DFT results

1. CsZnGaGe4Te2 [Amm2]: a learned potential, which relaxed it where DFT didn't volume after relaxation with a machine-learning potential only 27.64 Å³/atom, ΔEf (MLIP-only relaxation) -0.258 eV per atom, distance to the convex hull for the structure optimised solely with a machine-learnt potential 168 meV/atom
2. WO3 [R3c]: DFT-HSE06 calculated Eg^dir 3.45 eV; vs experiment: WO3 (P21/c): smallest direct gap = 3.5 eV (direct optical gap, photoelectrochemical)